First-principles data

Within r2SCAN, interstitial B in W5N6 (P63/mcm) is found to have a change in total magnetic moment of the cell on adding one B atom of 0.00 μB.